Simulation summary

| compound | symmetry | theory | arithmetic mean of the Voigt and Reuss shear moduli [GPa] | Young's modulus (Voigt–Reuss–Hill average) [GPa] | second-order elastic constant C11 [GPa] | second-order elastic constant C12 [GPa] | second-order elastic constant C13 [GPa] | second-order elastic constant C33 [GPa] |
|---|---|---|---|---|---|---|---|---|
| Ag3BiTe4 | I4/mmm | PET-OMat-S (machine-learned potential) | 17.52 | 47.24 | 101.5 | 23.29 | 24.06 | 123.5 |